First-principles data

With r²SCAN, we obtain for Ni8GaAs2 (Immm) a N(EF) of 0.48 per eV per atom.
Calculations on LiHgInBr4 (C2/m) with r2SCAN+rVV10 yield a formation energy per atom of -0.95 eV per atom.